Q: What does HSEsol give for K2TlInAu4I8 (space group P222) (remark: doubtful: it includes the strain energy of another functional's geometry)?
A: The E_mix (ref. KTlAu2I4 and KInAu2I4, both I222) is -0.248 meV per atom.